Calculated properties

- alpha-gallium(III) nitride, silicon atom occupying a gallium lattice site neighboring a vacancy on the gallium sublattice, charge -2: DFT-r2SCAN Bader charge of N (one atom 3.5 Å from the defect's centre) -1.58 e, Bader charge of Ga (mean over 4 atoms 4.2 Å from the defect's centre) 1.61 e, Bader charge of Ga (one atom 4.7 Å from the defect's centre) 1.61 e
- AlN(0001), with OH on three in four of the top Al atoms and H2O on the rest, surface N atom (bonded to 4 Al; 2.4 Å below the surface's top heavy atom; one of 12 alike): r2SCAN on r2SCAN+rVV10 geometries (remark: the slab has an unscreened polarization field; the surface is metastable, as it has a lower form) Bader charge of N (ground state) -2.39 e, Bader charge of N (with the core hole, counting its charge) -1.76 e, range of the initial-state N 1s shifts over the like atoms (highest less lowest) 0.41 eV
- β-Si₃N₄(0001) surface with 6.0 NH₂ and 6.0 NH groups per nm², surface N atom (bonded to H and Si, and to Hf of the adsorbate; accepting an H bond from N; 0.1 Å above the adsorbate-free surface's top heavy atom) beside the adsorbed product of the step N-Hf(NH2)(NMe2)2* + NH3 → N-Hf(NH2)2(NMe2)* + HNMe2 (earlier: Hf(NMe2)4 binds at N-H and loses NMe2 as HNMe2, then NH3 replaces the grafted group's NMe2 with NH2, releasing HNMe2), coverage 0.67 per nm²: r2SCAN on r2SCAN+rVV10 geometries (remark: the product may have lower forms) Bader charge of N (ground state) -1.81 e, Bader charge of N (with the core hole, counting its charge) -1.47 e
- Ru(0001), with a full layer of H in fcc hollows, N atom (in C6H18N3Sn; bonded to 2 C and Sn; one of 2 alike) of reacted Sn(NMe2)4 (split into C6H18N3Sn (on Ru) and C2H7N (with H from the slab, with no bond to the surface)), coverage 0.99 per nm²: r2SCAN on r2SCAN+rVV10 geometries (remark: other products may be lower; a charge-transfer final state, so the main line may lie higher) Bader charge of N (with the core hole, counting its charge) -1.19 e, adsorbate's gain of Bader electrons with the core hole (which overstates the charge transfer) 0.64
- p(2×1)-O/Mo(110) (0.5 ML, threefold hollow), N atom (in C3H3N2; bonded to 2 C, and to 2 Mo of the surface) of reacted imidazole (split into C3H3N2 (on Mo) and H (on Mo)), coverage 0.89 per nm²: r2SCAN on r2SCAN+rVV10 geometries (remark: other products may be lower) Bader charge of N (ground state) -1.37 e, Bader charge of N (with the core hole, counting its charge) -1.24 e, adsorbate's gain of Bader electrons with the core hole (which overstates the charge transfer) 0.67
- m-ZrO₂(010) with TiN(001) top and bottom electrodes and 5.5 additional O atoms per nm², added N atom (bonded to 1 N at 1.37 Å, 2 Ti at 1.97 to 1.98 Å and 1 Zr at 2.31 Å; 0.7 Å outside the electrode's outer plane) at interstitial N (0.7 Å outside the electrode's outer plane) in a stack: DFT-r2SCAN (remark: one small model of the interface; includes a wider rearrangement of the stack) Bader charge of N (ground state) -0.97 e
- (2×1)-reconstructed Si(100) surface with one Si–NH₂ and one Si–H per dimer, all Si–NH₂ on the same side of the row, surface N atom (bonded to 2 H and Si; level with the surface's top heavy atom; one of 4 alike): r2SCAN on r2SCAN+rVV10 geometries Bader charge of N (ground state) -1.60 e, Bader charge of N (with the core hole, counting its charge) -1.44 e
- amorphous HfO₂ surface at a coverage of 6.7 OH per nm², N atom (bonded to 2 C and Zr; one of 2 alike) of intact adsorbed Zr(NMe2)4, coverage 0.84 per nm²: r2SCAN on r2SCAN+rVV10 geometries (remark: one small patch, and a learned potential made the glass; at best metastable, as a reacted form is lower; a bond of the surface opens) Bader charge of N (ground state) -1.29 e, Bader charge of N (with the core hole, counting its charge) -1.22 e, adsorbate's gain of Bader electrons with the core hole (which overstates the charge transfer) 0.14, range of the initial-state N 1s shifts over the like atoms (highest less lowest) 0.10 eV
- BN [F-43m], C on B's site next to O on N's site, charge 0, atom: N with 1 C at 1.46 Å and 3 B at 1.54 to 1.58 Å, 1.5 Å from the defect: DFT-r2SCAN Bader charge of N (ground state) -1.92 e, change in the Bader charge of N (from the perfect crystal) 0.27 e
- clean Rh(111) surface, N atom (bonded to 3 C, and to Rh of the surface) of intact adsorbed NMe3, coverage 1.01 per nm²: r2SCAN on r2SCAN+rVV10 geometries Bader charge of N (ground state) -1.07 e, Bader charge of N (with the core hole, counting its charge) -1.11 e, adsorbate's gain of Bader electrons with the core hole (which overstates the charge transfer) 0.43
- hydroxylated α-Al₂O₃(0001) (15.3 bridging OH/nm²), N atom (in C4H12NSi; bonded to 2 C and Si; accepting an H bond from O) of the adsorbed product of the step O-H* + SiH2(NEt2)2 → O-SiH2(NEt2)* + HNEt2, coverage 0.73 per nm²: r2SCAN on r2SCAN+rVV10 geometries (remark: the product may have lower forms) Bader charge of N (ground state) -1.54 e, Bader charge of N (with the core hole, counting its charge) -1.34 e, adsorbate's gain of Bader electrons with the core hole (which overstates the charge transfer) 0.14
- (101) face of alpha-cristobalite SiO₂ carrying 4.9 hydroxyls per square nanometre as single silanols, N atom (in C6H19N3Sb; bonded to 2 C and Sb) of reacted Sb(NMe2)3 (turned into C6H19N3Sb (with H from the slab, on O)), coverage 0.61 per nm²: r2SCAN on r2SCAN+rVV10 geometries (remark: other products may be lower) Bader charge of N (ground state) -1.30 e
- TiN(111) with a mixed O/OH termination (O:OH = 2:1) filling all sites of the next N layer, N atom (in C2H8N, which has no bond to the surface; bonded to 2 H and 2 C; donating 2 H bonds to O) of reacted HNMe2 (turned into C2H8N (with H from the slab, with no bond to the surface)), coverage 1.08 per nm²: r2SCAN on r2SCAN+rVV10 geometries (remark: an idealized termination; other products may be lower) Bader charge of N (ground state) -1.25 e
- sinoite (disilicon dinitride oxide), fluorine atom occupying an oxygen lattice site neighboring a phosphorus atom occupying a silicon lattice site, charge 0: DFT-r2SCAN Bader charge of N (one atom 1.7 Å from the defect's centre) -2.21 e, Bader charge of N (mean over 2 atoms 1.8 Å from the defect's centre) -2.21 e, Bader charge of Si (one atom 2.8 Å from the defect's centre) 3.13 e, Bader charge of Si (one atom 2.9 Å from the defect's centre) 3.13 e, Bader charge of Si (one atom 3.0 Å from the defect's centre) 3.12 e, Bader charge of Si (mean over 2 atoms 3.1 Å from the defect's centre) 3.12 e
- clean W(110) surface, N atom (bonded to H and 2 C, and to W of the surface) of intact adsorbed imidazole, coverage 0.88 per nm²: r2SCAN on r2SCAN+rVV10 geometries Bader charge of N (ground state) -1.17 e, Bader charge of N (with the core hole, counting its charge) -1.17 e, adsorbate's gain of Bader electrons with the core hole (which overstates the charge transfer) 0.71
- clean NiAl(110) slab, N atom (in C6H18N3Si; bonded to 2 C and Si, and to Al of the surface; one of 2 alike) of reacted SiH(NMe2)3 (split into C6H18N3Si (on Al and Ni) and H (on Ni)), coverage 1.08 per nm²: r2SCAN on r2SCAN+rVV10 geometries (remark: other products may be lower) Bader charge of N (ground state) -1.57 e
- uncovered, distorted (100) face of TaN in its cubic phase, N atom (in H4NSi2; bonded to 2 Si, and to Ta of the surface) of reacted trisilylamine (split into SiH2 (on N and Ta), 3 × H (on Ta) and H4NSi2 (on N and Ta)), coverage 0.65 per nm²: r2SCAN on r2SCAN+rVV10 geometries (remark: the thin slab distorts; the surface is metastable, as it has a lower form; other products may be lower) Bader charge of N (ground state) -2.13 e, Bader charge of N (with the core hole, counting its charge) -1.65 e, adsorbate's gain of Bader electrons with the core hole (which overstates the charge transfer) 0.54
- rutile GeO2 [P42/mnm], N on O's site next to N on O's site, charge +2, atom: N with 1 N at 1.24 Å and 1 Ge at 1.82 Å, part of the defect: DFT-r2SCAN Bader charge of N (ground state) -0.51 e
- m-HfO₂(010) with TiN(001) top and bottom electrodes and 3.7 additional O atoms per nm², N atom (bonded to 5 Ti at 2.08 to 2.19 Å; 2.9 Å from the defect's centre; in the electrode's outer plane) at F on N's site (in the electrode's outer plane) in a stack: DFT-r2SCAN (remark: one small model of the interface) Bader charge of N (ground state) -1.68 e
- bixbyite indium sesquioxide [#206], carbon atom occupying an oxygen lattice site neighboring a nitrogen atom occupying an oxygen lattice site, charge +3, atom: N with 1 C at 1.29 Å and 3 In at 2.22 to 2.42 Å, part of the defect: DFT-r2SCAN Bader charge of N (ground state) -1.46 e
- amorphous HfO₂/amorphous SiO₂ stack sandwiched between TiN(001) electrodes with 1.7 additional oxygen atoms/nm², N atom (bonded to 5 Ti at 2.11 to 2.17 Å and 1 Hf at 2.19 Å; in the electrode's outer plane against the amorphous HfO2) in a stack: DFT-r2SCAN (remark: one small model of the interface) Bader charge of N (ground state) -1.84 e
- monoclinic indium gallium zinc oxide (InGaZnO₄) [#10], nitrogen atom occupying an oxygen lattice site neighboring a silicon atom occupying a gallium lattice site, Ga and Zn ordered in rows, charge 0, on the O site with 2 Ga at 1.90 Å and 2 Zn at 1.99 to 2.34 Å, atom: N with 1 Si at 1.70 Å, 1 Ga at 1.93 Å and 2 Zn at 1.98 to 2.18 Å, part of the defect: DFT-r2SCAN Bader charge of N (ground state) -1.88 e